## disordered RuO2 layer on Ru(0001), with 3.8 OH per nm² (a model of ruthenium's native oxide), tricarbonyl(trimethylenemethane)ruthenium adsorbed on a full inhibitor layer of acetylacetone (enol) (bound by Hacac + OH* → C5H7O2* + H2O; 2.5 per nm²), less one molecule per cell,, 1.57 nm² cell
optB88-vdW//r²SCAN+rVV10 results
remark: not checked against measurements; its electronic state is in doubt; one patch of a glass that a learned potential made
molecular E_ads, negative for exothermic adsorption: -1.05 eV

## hydroxylated monoclinic HfO2(-111) surface with 2.3 terminal and 2.3 bridging OH groups per nm², MoOCl4 adsorbed, 1.31 nm² cell
r²SCAN+rVV10 results
remark: not checked against measurements; includes a surface proton's move; the adsorbed molecule has a nearly broken bond
molecular E_ads, negative for exothermic adsorption: -2.60 eV